First-principles data

Q: What does r2SCAN+rVV10 give for a neutral nickel vacancy (site 1 of 2) in Ni6InSb (space group P-6m2) (24-atom simulation cell)?
A: The DOS near EF (about ±0.4 eV) is 0.865 states/eV per atom.

Task: estimate the PET-OMat-S (machine-learned potential) result for NiZn13 (space group C2/m).
Answer: shear modulus (VRH average) 25.94 GPa, Young's modulus E in the Hill approximation 70.24 GPa, polycrystalline Poisson's ratio ν (Hill average) 0.354, longitudinal wave velocity of the polycrystalline aggregate 3.942 km s⁻¹, polycrystalline shear wave velocity 1.875 km s⁻¹ and θD from the mean sound velocity 256.9 K

Q: What does LDA give for GaAl5PAs5 (space group Pmm2)?
A: The calculated width of the largest electronic gap close to EF is 1.289 eV and the calculated HOMO-LUMO gap is 1.289 eV.

Task: estimate the r2SCAN result for α-PbO2-type SnO2(110) surface (film thickness 3.7 Å).
Answer: E_vac − E_CBM 5.72 eV
Experimentally, SnO2 (P42/mnm) has an electron affinity of 4.8 eV.